Te3As4 (C2/m, no. 12) was studied in rev-vdW-DF2, where its mean density of states in a window of roughly ±0.4 eV centred on EF equals 0.194 states/eV per atom. Within v2-sregTM, the (110) CrRh surface (P4/mmm, no. 123) (slab thickness = 5.5 Å) is found to have a magnetic moment per atom of 1.6 μB/atom. Within r2SCAN, the (110) Hf2NiC surface (Cmcm, no. 63) (slab thickness = 6.5 Å) is found to have a mean density of states in a window of roughly ±0.2 eV centred on EF of 0.559 states/eV per atom. Within PBEsol, the (010) BeZnTe2 surface (Pmc21, no. 26) (slab thickness = 7.1 Å) is found to have a valence band maximum below the vacuum level of 5.2 eV. Within SevenNet-0 (machine-learned potential), Be substituting for Zn in wurtzite ZnO (P63mc) (1 in 18) is found to have a ΔE_sub of -2.1 eV. Within LDA, Ni_{Cu} in CsCu4S3 (P4/mmm, no. 123) (1 out of 16) is found to have a mean density of states in a window of roughly ±0.4 eV centred on EF of 0.531 states/eV per atom, a spin polarisation of the electronic states near the Fermi level of -4.57 %, a total magnetization of the cell of 1.017 μB and a maximum local spin moment of 0.505 μB. the (10-10) Mn2Ga2Ge surface (P-3m1, no. 164) (slab thickness = 3.5 Å) was studied in r2SCAN, where its mean density of states in a window of roughly ±0.2 eV centred on EF equals 0.454 states/eV per atom, its spin polarisation of the electronic states near the Fermi level equals 10.02 % and its maximum local spin moment equals 3.972 μB. Within r2SCAN, the (010) AuSnSbTe3 surface (P21/m, no. 11) (slab thickness = 4.3 Å) (remark: doubtful: it includes the strain energy of another functional's geometry) is found to have a γ_surf of 0.1 J m-2.